compound, space group, case, theory, formation energy [eV]
Zn2Li8As2Se3, R-3m, "neutral vacant Se site, Se-rich growth conditions", r2SCAN+rVV10, 5.01